DFT results

Ti₅O₉ [No. 2] by optB88-vdW//rev-vdW-DF2 (remark: not checked against measurements; its phonons are doubtful; open d shells are described poorly without a U; a lower electronic state may exist) → ΔH_f(298 K) from Ti(s) and O₂(g, 1 bar), harmonic approximation -3.262 eV atom⁻¹
α-quartz silica [No. 154], vacancy–S defect pair (V_{O}–S_{O}), net spin 1 μB at charge +1 and 0 μB at charge 0, in a metastable form at charge +1 by DD-r2SCAN (remark: one charge is never the lowest (negative U)) → offset ΔQ of the potential energy curve minima for charge states +1 and 0 1.93 amu^½ Å, maximum atomic displacement between charge states +1 and 0 0.13 Å